Calculations on Au5ZnBi (space group P4/mmm) with r²SCAN yield a mean interband ε2 from 800 to 2500 nm of 70. Calculations on K₂NdSmS₄ (space group P2/m) with r2SCAN+rVV10 yield a distance to the next valence band of 0.00 eV. Calculations on TiFe₂Ir (space group F-43m) with r²SCAN yield an interband ε2 (0.5 eV) of 80, an interband ε2 (0.75 eV) of 79, an interband ε2 (1 eV) of 70, an interband ε2 (1.25 eV) of 35, an interband ε2 (1.5 eV) of 30 and an interband ε2 (2 eV) of 22. With r²SCAN, we obtain for Sr2CaGe2N2 (space group P21/m) a unscreened plasma energy of free electrons of 2.37 eV, a least unscreened plasma energy over polarisations of 0.51 eV, a lowest plasmon of 1.36 eV, a width of clear window above plasmon of 0.27 eV, a sunlight absorbed by an opaque piece of 69 % and a daylight through a 10 nm film of 55 %.